formula & symmetry & system & method & result & experiment \\
\hline
TiS2 & No. 164 & - & r²SCAN & magnetic moment 0.00 μ_B/atom & - \\
wolframite-type MnMoO4 & No. 13 & - & HSE06 & calculated lowest direct bandgap 2.94 eV; density 5.19 g/cm³; E_compound − E_competing phases 28 meV per atom & MnMoO4 (monoclinic, C2/m): density 4.05 g/cm³ (298 K) \\
Mg2AuTaO6 & P21/m & - & G0W0 with the Bethe-Salpeter equation (from r2SCAN) & lowest direct exciton energy (G0W0+BSE) 2.32 eV; calculated binding energy of the exciton associated with the optical gap 0.67 eV & - \\
VAu5 & No. 65 & - & r²SCAN & magnetic moment 0.00 μ_B/atom & - \\
InAsF6 & R-3 & - & HSE06 & calculated lowest direct bandgap 4.69 eV & - \\
Tm5Co2Au & I4/mcm & - & r²SCAN & volume per atom 22.0 Å³/atom & - \\
WSeS & P-3m1 & - & AMSET without the carriers' screening of phonons (r2SCAN's bands fitted to HSE06's, with spin-orbit coupling) & thermoelectric power from AMSET for 10¹⁹ electrons/cm³ at 900 K -554 μV/K; polar optical phonon scattering rate of electrons in the pure crystal at 900 K 4.6 per ps; polar optical phonon (POP) fraction of intrinsic electron scattering at 900 K 35 % & - \\
RuRh2 & No. 139 & - & r2SCAN+rVV10 & intermediate-to-maximum principal plasma frequency ratio 1; total solar absorptance of a smooth, flat surface 18 %; daylight transmittance at a film thickness of 10 nm 8 %; −Re(ε)/Im(ε) at a wavelength of 1550 nm 0.93; optical reflectance for 1550 nm light 90 %; absolute reflectance anisotropy between polarizations at 1550 nm 2 points & - \\
MgZn2Te3 & No. 9 & (13-3) surface & r2SCAN+rVV10 & surface formation energy 0.44 J/m2 & - \\
Y3CuGeSe7 & No. 173 & - & phonons at Γ and the response to a field (r2SCAN+rVV10) & zero-frequency dielectric constant ε(0) given to AMSET 16.4; effective polar optical phonon energy ħω_po 24 meV & - \\
perovskite CdSnO3 & - & - & r²SCAN & lattice thermal conductivity along the a axis at 300 K from the Boltzmann transport equation with r2SCAN 3.95 W m-1 K-1; lattice thermal conductivity along the b axis at 300 K (BTE, r2SCAN) 4.40 W m-1 K-1; lattice thermal conductivity along [001] at 300 K obtained by solving the BTE with r2SCAN force constants 3.83 W m-1 K-1; Λ_50 at 300 K (phonon BTE, r2SCAN) 32.4 nm; mean κ_lat at 300 K with no phonon–isotope scattering (r2SCAN phonon BTE) 4.10 W m-1 K-1; fractional four-phonon contribution to the inverse lifetime of heat-carrying phonons at 300 K from Boltzmann transport theory at the r2SCAN level 25.0 % & - \\
ordered LaTe0.75S0.25 & No. 166 & - & LDA & magnetic moment 0.00 μ_B/atom & - \\
CuNb2Te4 & No. 11 & - & r2SCAN+rVV10 & volume per atom 24.4 Å³/atom & - \\
Sc3AsSe2 & No. 164 & - & r²SCAN & G-modulus 53 GPa; elastic modulus (E) 131 GPa & - \\
ZrO2 & No. 137 & - & r²SCAN & B_0 188 GPa & ZrO2 (phase not stated): bulk modulus 212 GPa \\
Ti2Si & I4/mcm & - & r²SCAN & density 4.44 g/cm³; E_compound − E_competing phases -1 meV per atom; atomization energy per atom 5.39 eV per atom; total DOS at the Fermi energy 0.43 per eV per atom & - \\
Ag5Au5Zn2 & No. 12 & (311) surface & r²SCAN & vacuum work function 4.76 eV & - \\
ScTiSb & No. 129 & - & r²SCAN & G-modulus 48 GPa; elastic modulus (E) 123 GPa & - \\
Ta4CoAs & No. 125 & - & r2SCAN+rVV10 & volume per atom 15.8 Å³/atom & - \\
thortveitite (Sc2Si2O7) & C2/m & - & time-dependent r2SCAN & main peak position of the TDDFT energy-loss function 24.5 eV & - \\
LiInGe2O6 & No. 15 & - & derived from HSE06, and from the Bethe-Salpeter equation (on r2SCAN's bands, from G0W0's gap), with any spin-orbit correction & lowest bright exciton energy (incl. any SOC shift) 5.08 eV & - \\
Na2AuP & No. 63 & - & r²SCAN & maximum directional lattice thermal conductivity at 300 K from the Boltzmann transport equation with r2SCAN 1.41 W m-1 K-1 & - \\
ThGeS & No. 139 & - & r2SCAN+rVV10, from the optical spectrum & intraband plasma frequency 4.51 eV & - \\
NdCd6 & No. 123 & - & r²SCAN & volume per atom 24.7 Å³/atom & - \\